Calculated properties

AlBN2 (R3m, no. 160) (+1% biaxial strain in the (0001) plane) was studied in TPSS, where its volume equals 8.4 Å³ per atom.
NiCo2SiGe (P3m1) was studied in DFT-PBEsol, where its volume equals 12.0 Å³ per atom.